First-principles data

Formula, Symmetry, System, Functional, Remark, Density of states within about 0.2 eV of the Fermi level [states/eV per atom]
epsilon-Ag₃Sn (100), -, 12.2 Å film, PBE+D3, -, 0.283
PtCu (100), C2/m, 10.6 Å film, DFT-LDA, -, 0.857
BaCu2As2, I4/mmm, "(101) surface, 7.9 Å film", DFT (PBEsol), -, 0.463
FeTi2S4, C2/m, "(001) surface, 15.2 Å film", DFT (PBEsol), -, 0.501
Ag (0001), R-3m, 7.0 Å film, PBE+D3, doubtful, 0.305
ε-TaN (10-10), P-62m, 10.5 Å film, DFT (PBEsol), -, 0.436
Cu₃Al₂, -, "(001) film, about 10 Å thick ({103} on the underlying tetragonal axes)", DFT (PBE), -, 0.310
Ta₄SeS, P4mm, "sheet, 2 layers", DFT (PBEsol), -, 0.567
ZrTiSi₄ (001), C2/m, 21.7 Å film, DFT (PBEsol), -, 0.222
SnGe (10-10), P6₃/mmc, 10.7 Å film, DFT (PBE), doubtful, 0.567
Hf2NbN3, Immm, "(001) surface, 14.2 Å film", DFT (PBE), -, 0.438
FeNiSe2, P-3m1, "(11-20) surface, 5.4 Å film", DFT (PBEsol), doubtful, 1.169
C40 VSi₂ (0001), -, 4.2 Å film, DFT-LDA, -, 0.827
NbW₂Si₆ (001), Fmmm, 13.7 Å film, DFT (PBEsol), -, 0.488
WHfSe₄, Cm, -, r²SCAN+rVV10, -, 0.456
YB₂, -, "(11-20) film, about 12 Å thick, with Hf for the outermost Y", DFT (PBEsol), -, 0.454